{"compound": "Co substituting for Al at the (101)[010] symmetric tilt grain boundary in θ-CuAl2", "system": "substituting for Al 1.4 Å from the boundary plane, one solute atom per 0.92 nm²", "method": "r2SCAN", "remark": "not checked against measurements; a lower structure of the clean boundary exists; the solute relaxes over 1 Å off that site", "E_seg relative to a substitutional site in bulk CuAl2 (negative if bound) [eV]": -0.06}
{"compound": "Al substituting for Cu at the metastable form of the coincidence interface of Al-terminated θ-CuAl2(001) with N-terminated WC-type TaN(0001)", "system": "substituting on the most compressed Cu site, one antisite atom per 1.08 nm², matched at 3:15 surface cells, rotated by 15°, TaN strained by 0.1% and -3.7%", "method": "r2SCAN", "remark": "not checked against measurements; an idealized interface, with no sites tried inside the TaN; the clean interface may be only metastable; a lower structure may exist", "E_seg relative to a substitutional site in bulk CuAl2 (negative if bound) [eV]": -0.09}
{"compound": "S substituting for Cu at the coincidence interface of Al-terminated θ-CuAl2(001) with Ti(0001)", "system": "solute coverage 1 atom per 1.08 nm², 3:15 coincidence cell, 15° rotation, Ti strained 0.1% and -3.6%", "method": "r2SCAN", "remark": "not checked against measurements; an idealized interface, with no sites tried inside the Ti; the partner has distorted; the host has moments that may be an artifact; the interface was relaxed in a higher electronic state; the solute relaxes over 1 Å off that site", "energy change on moving the solute from a substitutional site in bulk CuAl2 to the most stable segregation site [eV]": -2.33}